DFT results

crystal, space group, theory, total (electronic + ionic) dielectric constant
Li7NbO6, #146, r2SCANh, 13.4